- hexagonal ZnTe in P6_3mc, conduction electrons: PBEsol on HSE06 bands with spin–orbit coupling total density-of-states effective mass at 300 K 0.12 m0, 300 K effective density of states of the band 0.11 ×10¹⁹ per cm³, modelled thermoelectric power at 1 × 10¹⁸ carriers/cm³ and 300 K -210 μV/K, calculated maximum power factor S²σ at T = 300 K 9.3 μW/(cm K²), high-frequency dielectric constant 7.50, static relative permittivity 9.8